Computed values

Task: estimate the r²SCAN result for HfSn3O8 in Pmmm (at 6 GPa).
Answer: hole mass (harmonic mean over directions) 0.940 m_e

Q: What does GGA-PBEsol give for theta-alumina in C2/m ([001] axis strained uniaxially by +2%)?
A: The hole mass (harmonic mean over directions) is 4.082 m_e, the energy relative to the unstrained cell is 3.041 meV/atom and the uniaxial stress, positive in tension is 5.292 GPa.

Task: estimate the r²SCAN result for CaZn3O4 in I-42m ([100] axis strained uniaxially by +1%).
Answer: hole mass (harmonic mean over directions) 1.149 m_e

Q: What does PBE+D4 give for ordered Mg0.5Zn0.5Se in Cm?
A: The hole mass (harmonic mean over directions) is 0.355 m_e.